Calculated properties

(0001) surface of α-Al2O3, hydroxylated with 15.3 bridging OH per nm², reaction O-H* + SiMe4 → O-SiMe3* + CH4 (first ligand exchange), slab area 1.37 nm² per cell
functional: HSE06-D3(BJ)//r2SCAN+rVV10
remark: r2SCAN+rVV10 missed its lab check on barriers
activation barrier (from the adsorbed state): 2.37 eV
transition-state energy (relative to the separated reactants): 1.84 eV
reverse barrier (from the adsorbed products): 1.70 eV
overall barrier (largest rise from any state to a later one, desorption included): 2.37 eV

clean (111)A surface of InP with 2×2 reconstruction, reaction PH2C(CH3)3(g) → PHC(CH3)3* + H* (dissociative adsorption; PHC(CH3)3 goes to the In atom and H to the P atom) at two bonded surface atoms (bare In and bare P), periodic surface cell, 1.80 nm²
functional: ωB97M-V//r2SCAN+rVV10
remark: r2SCAN+rVV10 missed its lab check on barriers
activation barrier (from the adsorbed state): 1.44 eV
transition-state energy (relative to the separated reactants): 0.60 eV
reverse barrier: 1.34 eV

adsorbate-free GaAs(110) at an in-plane lattice strain of −1.5%, reaction PH3(g) → PH2* + H* (dissociative adsorption; PH2 goes to the Ga atom and H to the As atom) at two bonded surface atoms (bare Ga and bare As), periodic surface cell, 1.31 nm²
functional: ωB97M-V//r2SCAN+rVV10
remark: r2SCAN+rVV10 missed its lab check on barriers
activation barrier (from the adsorbed state): 1.74 eV
transition-state energy (relative to the separated reactants): 0.97 eV
reverse barrier: 1.47 eV

H-passivated Ge(111), one H per top Ge, reaction Ge-H* + ZnEt2 → Ge-ZnEt* + C2H6 (ligand exchange on a hydrogen-ended surface), periodic surface cell, 1.25 nm²
functional: ωB97M-V//r2SCAN+rVV10 with a CCSD(T) cluster correction
remark: not checked against measurements
activation barrier (from the adsorbed state): 1.30 eV
transition-state energy (relative to the separated reactants): 0.83 eV
reverse barrier (from the adsorbed products): 2.34 eV
overall barrier (largest rise from any state to a later one, desorption included): 1.30 eV

hydroxylated bixbyite Y2O3(111), with 3.1 bridging OH per nm², reaction O-H* + InMe3 → O-InMe2* + CH4 (first ligand exchange), 1.94 nm² cell
functional: rev-vdW-DF2//r2SCAN+rVV10
remark: r2SCAN+rVV10 missed its lab check on barriers
activation barrier (from the adsorbed state): 1.11 eV
transition-state energy (relative to the separated reactants): -0.46 eV
reverse barrier (from the adsorbed products): 1.20 eV

amorphous SiO2 surface with an OH density of 4.1 nm⁻², etch step (*O)3SiF + HF(g) → (*O)2SiF2 + *OH (HF breaking the Si-O back bond), site with one Si atom initially bonded to one F (1.58 Å) and three O (1.60, 1.61, 1.63 Å), 1.45 nm² surface cell
functional: rev-vdW-DF2//r2SCAN+rVV10
remark: r2SCAN+rVV10 missed its lab check on barriers; one patch of a glass that a learned potential made; one site of one small amorphous model; the reference surface relaxed to a lower form; the surface is metastable, as it has a lower form
activation barrier (from the adsorbed state): 1.32 eV

H-covered GaN(0001), reaction GeH4(g) + H* → GeH3* + H2(g) (exchange with a surface group; the molecule's H atom bonds to the surface group's H atom, and the rest of the molecule stays on the surface) at a surface Ga atom, H on three top atoms in four, 1.05 nm² cell
functional: ωB97M-V//r2SCAN+rVV10
remark: not checked against measurements
activation barrier (from the adsorbed state): 1.32 eV
transition-state energy (relative to the separated reactants): 0.66 eV
reverse barrier (from the adsorbed products): 1.07 eV

clean (110) surface of GaP, etch step (*F)(*PF)GaF2 → the surface without it + GaF3(g) (GaF3 leaving; once the site has reacted with 3 F2), 1.25 nm^2 surface supercell
functional: ωB97M-V//r2SCAN+rVV10
remark: not checked against measurements; it's only for a move to another site; the saddle may be that of another motion
activation barrier: 0.68 eV
reverse barrier (from the adsorbed products): 0.72 eV
overall barrier (largest rise from any state to a later one, desorption included): 1.86 eV